Within r2SCAN meta-GGA, Au-197 Moessbauer spectrometry of IrAuZn2 in P4/mmm is found to have a quadrupole splitting (Au) of 3.29 mm/s, a field gradient Vzz (Au) of 31.0 ×10²¹ V/m² and a field gradient's asymmetry (Au) of 0.00.

Within r²SCAN+rVV10, the I41md NbAs(001)/Ia-3 Ho2O3(100) interface (remark: this method failed a lab check: work of separation) is found to have a work of separation of 0.69 J/m².

MgTcBr6 in P-31m was studied in r²SCAN with spin–orbit coupling, where its orbital moments (spins along [0.01 −0.04 1], Tc) equals 0.039 μB, its orbital moments (spins along [0.01 −0.04 1], Br) equals 0.005 μB, its orbital moments (spins along [−0.02 1 0.05], Tc) equals 0.029 μB and its orbital moments (spins along [−0.02 1 0.05], Br) equals 0.003 μB.

Hf2NbFe in P4/mmm was studied in r2SCAN meta-GGA, where its mean spins by Hirshfeld partitioning (Fe) equals 1.18 μB.

Ni2Rh2Ir in R-3m was studied in r²SCAN with spin–orbit coupling, where its magnetic anisotropy constant equals 0.24 MJ/m³ and its magnetic anisotropy energy equals 0.048 meV per magnetic atom.

Na3PtSb2 in Immm was studied in r²SCAN+rVV10, where its field gradient Vzz (Pt) equals -22.7 ×10²¹ V/m² and its field gradient's asymmetry (Pt) equals 0.48.

Ca3EuBr8 in R-3m was studied in r²SCAN with spin–orbit coupling, where its orbital moments (spins along c, Eu) equals -0.008 μB and its orbital moments (spins along a, Eu) equals -0.008 μB.

Within r²SCAN with HSE06 band edges, a P interstitial defect (P_i) in bixbyite In2O3 in Ia-3 (in the growth limit that most favours this defect) is found to have a formation energy with Fermi level in mid gap of -1.20 eV.

Within r²SCAN+rVV10, MgGaAlTe3Se in P1 is found to have a rms displacement at 298 K (Mg, a) of 0.127 Å, a rms displacement at 298 K (Mg, b) of 0.123 Å, a rms displacement at 298 K (Mg, c) of 0.136 Å, a rms displacement at 298 K (Ga, a) of 0.113 Å, a rms displacement at 298 K (Ga, b) of 0.115 Å and a rms displacement at 298 K (Ga, c) of 0.113 Å.

Within r²SCAN with spin–orbit coupling, La2Co2PdP4 in P-4m2 is found to have a magnetic anisotropy constant of -0.15 MJ/m³ and a magnetic anisotropy energy of -0.074 meV per magnetic atom.

SnSbO4 in Cmmm (at 300 K) was studied in r2SCAN meta-GGA, where its lattice thermal conductivity equals 7.3 W/(m K), its isotopically pure lattice thermal conductivity equals 7.3 W/(m K), its lattice thermal conductivity in 100 nm grains equals 5.4 W/(m K), its lattice thermal diffusivity equals 2.9 mm²/s and its heat capacity weighted anharmonic linewidth percent of frequency equals 2.7.

Within r2SCAN meta-GGA, Hf2ZrRhAu2Al3 in Amm2 is found to have a quadrupole coupling size (Au) of 171 MHz and a highest NQR line (Au) of 86.1 MHz.